First-principles data

At the HSE06 hybrid DFT level, a sheet of tetradymite-type Sb2SeTe2 (R-3m) (1 layer) shows an ionization potential of 5.1 eV.
According to PBE+D3(BJ), the (11$\bar{2}$0) surface of CdHgBe$_{2}$S$_{4}$ (P3m1) (film thickness 7.5 Å) has an ionization potential of 5.7 eV.